Sr3P4 (space group Fdd2), at T = 600 K | r2SCAN+rVV10 | cubic force at classical thermal amplitudes (% of harmonic): 29 | percentage contribution of four-phonon processes to the scattering of heat-carrying phonons: 9 | 100 × κC/(κP + κC): 14
NbOI2 (space group C2) | r2SCAN+SOC (remark: The undoped crystal's own electrons and holes change the coefficient by 10 μV/K or more up to 10¹⁹ per cm³ at 900 K, and the second set's often at heavier doping and lower temperature too. Those values, of which some even have their sign reversed, hang on the gap, and on giving electrons and holes the same relaxation time. r2SCAN usually makes a gap too narrow. HSE06 gives these bands a gap of 1.61 eV) | Seebeck coefficient at zero doping and T = 600 K: -467 μV/K | Seebeck coefficient at zero doping and T = 900 K: -366 μV/K